Calculated properties

Formula & Space group & Functional & Remark & Result \\
\hline
MgZnI$_2$ & P6$_3$/mmc, No. 194 & GGA-PBEsol & - & c$_{44}$ -1.16 GPa \\
AgPbBr3 & P1 & GGA-PBEsol & - & direction-averaged optical dielectric constant 4.636; orientationally averaged refractive index in the long-wavelength limit 2.153 \\
Ti$_2$Si & Immm, No. 71 & r²SCAN & - & calculated energy band gap 0.00 eV \\
Na2SrI4 & C2/m & LDA & - & m$_h$* (harmonic average over directions) 0.960 m0 \\
MoAu$_5$ & Cmmm, No. 65 & GGA-PBEsol & not the ground state & B$_0$ 175 GPa \\
Ag$_2$CuSbTe$_4$ & I$\bar{4}$2m, No. 121 & GGA-PBEsol & - & B$_0$ 51 GPa \\
CaMgLaAg & P4mm & GGA-PBEsol & - & calculated energy band gap 0.00 eV \\
NaMgLaAg & F$\bar{4}$3m, No. 216 & HSE & doubtful: it includes the strain energy of another functional's geometry & formation enthalpy -0.01 eV per atom \\